| Formula | Symmetry | System | Functional | WF [eV] |
|---|---|---|---|---|
| Ir$_{2}$Sc$_{3}$Zn(110) | P4/mmm, No. 123 | t$_{film}$ = 6.7 Å | r2SCAN meta-GGA | 3.88 |
| TiRu2Ge | - | (110) film, about 8 Å thick, with Sn for the outermost Ge | HSE06 hybrid DFT | 4.27 |